First-principles data

[PBEsol] In3AsSb2 [#156], neutral In vacancy (next to 4 Sb), 24-atom cell (remark: doubtful): D(E) averaged from about 0.4 eV below to about 0.4 eV above EF = 0.353 states/eV per atom
[PBEsol] Nb2MoN3 [#187], Ta on the Nb site, 1 in 8: D(E) averaged from about 0.4 eV below to about 0.4 eV above EF = 0.313 states/eV per atom
[HSE06@PBE] Ga4Al2AsP5 [#1]: calculated energy gap = 2.2 eV
[HSE06] lead-tin yellow type I (Pb2SnO4) [#135], Bi on the Sn site, 1 in 4 (remark: doubtful): total spin moment per cell = 0.000 Bohr magnetons, highest spin magnetic moment among all atomic sites = 0.000 Bohr magnetons